Formula; Space group; Case; Method; Remark; Result
tetragonal ordered ZnS0.5Se0.25Te0.25; I-42m; -; PBEsol; -; "direction-averaged hole mass m_h (harmonic mean) 0.263 m_e; shear modulus (VRH average) 29.59 GPa; modulus of elasticity (Hill average) 77.25 GPa; single-crystal elastic constant C11 91.36 GPa; single-crystal elastic constant C12 54.01 GPa"
cubic CdZrIrNi; F-43m; -; optB86b-vdW; without LO-TO splitting; highest Γ-point phonon frequency 190 cm⁻¹
HfSiC2; P63mc; at 5 GPa; PET-MAD-S 1.6 (machine-learned potential); -; cell volume per atom 13 Å3/atom
hexagonal Ag2Cu; P6_3/mmc; at the lattice parameters of Pt2Cu; HSE06; -; calculated electronic band gap 0.0 eV
1T-palladium diselenide; -; -; WC; -; "DOS within ~0.2 eV of E_F 0.417 states/eV per atom; average Fermi velocity 5.089 10⁵ m/s"
tetragonal ordered CdTe0.5Se0.5; P-4m2; -; PET-OMat-S (machine-learned potential); -; cell volume per atom 33 Å3/atom
tetragonal RbCl2F; P4/mmm; ε_[100] = +1%, uniaxial; HSE06; -; cell volume per atom 28 Å3/atom
K2MnCl4Br2; I4/mmm; +1.2% biaxial strain in the (001) plane; LDA; -; largest single-site spin moment (m_max) 2.756 μ_B